Calculated properties

1. rhombohedral Li₂TeI₆ (R-3), sheet, 2 ML: rVV10 EA 4.60 eV
2. Ga2Al2AsSb3 (Cm), neutral As-on-Sb antisite (site 5 of 6), 48-atom cell, from the pure elements: optPBE-vdW (remark: doubtful: it includes the strain energy of another functional's geometry) formation energy -0.54 eV
3. (100) orthorhombic AlGaSc surface (Pnma), 9.9 Å thick film: HSE06 E_vac − E_F 2.72 eV
4. Y6Ru5Ag (Immm), (001) surface, 21.5 Å film: WC (remark: doubtful: it includes the strain energy of another functional's geometry) E_surf 1.85 J/m²
5. CsCl-type LaTl (Pm-3m), (110) surface, 8.3 Å film: PBEsol E_vac − E_F 3.31 eV
6. orthorhombic rhodium monogermanide (RhGe) (Pnma), (001)-oriented surface, 12.9 Å thick film: LDA (remark: doubtful: it includes the strain energy of another functional's geometry) E_surf 1.85 J/m²
7. (110) tetragonal CoV₈ surface (I4/mmm), 12.3 Å thick film: r²SCAN+rVV10 electronic density of states near the Fermi level (within about 0.2 eV) 1.080 states/eV per atom
8. Ruddlesden–Popper SRO327 (Ccce): vdW-DF-cx electronic density of states near the Fermi level (within about 0.4 eV) 0.506 states/eV per atom, near-E_F spin polarization -20.09 %, maximum local spin moment 1.058 μ_B
9. Ir₈Fe₃, (100) film, ≈8-Å-thick layer, film plane {510} in the underlying cubic frame, outermost Ir exchanged for Rh: PBEsol electronic density of states near the Fermi level (within about 0.2 eV) 1.298 states/eV per atom, near-E_F spin polarization -1.68 %, maximum local spin moment 2.733 μ_B
10. LiSn3BiTe5 (R3m), (11-20) surface, 4.4 Å film: HSE06 ionization energy 5.06 eV
11. trigonal ZrHf₃N₂ (P-3m1), molybdenum incorporated on the zirconium sublattice (Mo(Zr)), 1 of 6 replaced: r2SCAN energy of substitution 1.47 eV
12. trigonal Ga₆Sc₅YO₁₈ (P3): HSE06 crystallographic density D_x 5.076 g cm⁻³, mean nearest-neighbor separation 1.968 Å, lattice constant a 5.778 Å, cell parameter along the c axis 11.54 Å, average distance from Y to its 7 nearest neighbors 2.294 Å, average distance from Sc to its 7 nearest neighbors 2.198 Å
13. (11-20) trigonal ThNa₂P₂ surface (P-3m1), 10.9 Å thick film: r2SCAN EA 2.51 eV
14. Sc8Si4TeSe3 (R-3m): HSE06 (remark: doubtful: it includes the strain energy of another functional's geometry) formation energy referenced to the R-3m phases of Sc₂SiTe and Sc₂SiSe 13.27 meV/atom
15. Nb2CrMo3 (R-3m): HSE12s electronic density of states near the Fermi level (within about 0.4 eV) 0.664 states/eV per atom, formation energy referenced to the Fd-3m phases of NbCr₂ and NbMo₂ -19.01 meV/atom
16. TiVGe (I4/mmm): PBEsol bulk modulus K 163 GPa
17. orthorhombic tin sesquiselenide (Sn₂Se₃) (Pnma): MS1 (remark: doubtful: it includes the strain energy of another functional's geometry) enthalpy of formation -0.34 eV per atom
18. cubic GaRuMnTa (F-43m): PET-OMat-S (machine-learned potential) v_L (polycrystal) 5.325 km s⁻¹, isotropic aggregate V_S 2.747 km s⁻¹, θ_D from the mean sound velocity 377.6 K
19. orthorhombic TaY₃O₇ (Cmcm), hafnium incorporated on the tantalum sublattice (Hf(Ta)), 1 of 4 replaced: r2SCAN lattice constant a 7.392 Å, lattice parameter b 10.54 Å, cell parameter along the c axis 7.476 Å, mean dopant–neighbour distance over the 6 closest atoms 2.067 Å, ΔV/V (per-atom volumes) 0.419 %
20. (010) monoclinic Pt₄Ca₃Si₂ surface (C2/m), 6.4 Å thick film: optB88-vdW E_vac − E_F 3.59 eV
21. orthorhombic Sn₂Pd₅ (Ibam): r²SCAN+D3(BJ)-ATM enthalpy of formation -0.52 eV per atom
22. (10-10) hexagonal InAgSr surface (P-62m), 13.5 Å thick film: PBEsol electronic density of states near the Fermi level (within about 0.2 eV) 0.613 states/eV per atom
23. Ruddlesden–Popper Ta₂SrK₂O₇, neutral oxygen vacancy (V(O)) (site 3 of 3), 24-atom host supercell: r2SCAN avg. 1NN radial relaxation around the defect (+ outward, − inward) -0.013 Å, maximum host-atom displacement Δr_max 0.168 Å
24. (100) monoclinic V₃Ti₂Si₄ surface (P2₁/c), 12.1 Å thick film: HSE06 E_vac − E_F 4.80 eV
25. ZrTiTa2Si8 (Pmm2), Pb substituting for Ti, 1 in 4: r2SCAN energy of substitution 6.24 eV
26. (11-20) trigonal OsCrKO₆ surface (P312), 7.6 Å thick film: PBEsol (remark: not the ground state) maximum local spin moment 1.121 μ_B
27. Sc4SbS2 (Cmcm): vdW-DF-cx electronic density of states near the Fermi level (within about 0.4 eV) 0.603 states/eV per atom
28. monoclinic SnAgAu₄ (C2/m): r2SCAN electronic density of states near the Fermi level (within about 0.4 eV) 0.264 states/eV per atom
29. K2H2FeOF5 (C2/c), neutral F vacancy (site 3 of 3), 44-atom cell: r2SCAN avg. 1NN radial relaxation around the defect (+ outward, − inward) 0.085 Å, maximum host-atom displacement Δr_max 1.521 Å
30. RuCo6 (R-3): PBEsol net spin moment 1.15 μB/atom
31. cubic WV (Pm-3m), titanium incorporated on the vanadium sublattice (Ti(V)), 1 of 16 replaced: r²SCAN+SOC energy of substitution 0.51 eV
32. monoclinic AlGa₂InS₆ (C2/c): PBEsol θ_D from the mean sound velocity 355.5 K